Computed values

Compound, Case, Theory, Remark, Result
4H-SiC, "O–Ti complex (O_{C}–Ti_{Si}), 4H polytype, charge -1, Cs symmetry, local vibrational mode: the only one, in a phonon gap", r2SCAN meta-GGA, "its lab check passed, but had no case like this", harmonic wavenumber 645 cm-1
"aqueous SiH2(GeH3)-OH + HF2⁻ reaction (Si–O cleavage, SiGe cluster model)", "3 further explicit waters, etchant at 1 mol/L, associative path", ωB97M-V/SMD//B3LYP-D4, this method missed its lab check, electronic energy of the reactant complex relative to the separated reactants -36.8 kJ/mol; electronic energy of the first intermediate relative to the separated reactants (adduct) -29.7 kJ/mol; electronic energy of the second transition state relative to the separated reactants (2 H transfers) -12.2 kJ/mol; electronic energy of the second intermediate relative to the separated reactants (adduct) -48.4 kJ/mol; electronic energy of the product complex relative to the separated reactants -68.9 kJ/mol